Computed values

Within r²SCAN+rVV10, a free-standing (100) film of 3 cation layers cut from body-centred tetragonal (P42/mnm) AlN (orientation given in the axes of a 5.3 × 5.3 × 3.1 Å cell, both faces clean) (remark: not checked against measurements) is found to have an average bond length d_avg of surface N coordinated to 3 metal atoms of 1.79 Å, a ⟨q_Bader⟩ of surface N_3c of -2.35 e, an average bond length d_avg of surface N coordinated to 4 metal atoms of 1.87 Å and a ⟨q_Bader⟩ of surface N_4c of -2.42 e. a free-standing (0001) film of 10 cation layers cut from wurtzite (P63mc) GaN (bare) was studied in r²SCAN+rVV10 (remark: not checked against measurements; the relaxation didn't fully converge), where its mean M–(μ_3-N) bond distance on the face with negative bound charge equals 1.87 Å and its average Bader charge of N bonded to 3 cations at the negative polar face equals -1.39 e. Within r²SCAN+rVV10, an isolated TiO₂(100) slab of 8 cation layers cleaved from bulk anatase (I41/amd) (2×1 periodicity, 4 × (oxygen exchanged for NH) on each of the two faces per 72 Å² cell) (remark: not checked against measurements) is found to have an average bond length d_avg of surface N coordinated to 3 metal atoms of 1.94 Å, a ⟨q_Bader⟩ of surface N_3c of -1.45 e, a mean cation–NH₂ bond distance for 2-fold coordinated NH₂ at the surface of 2.13 Å, a ⟨q_Bader⟩ of μ_2-NH₂ at the surface of -0.53 e, an average bond length d_avg of surface O coordinated to 2 metal atoms of 1.84 Å and a ⟨q_Bader⟩ of surface O_2c of -1.08 e.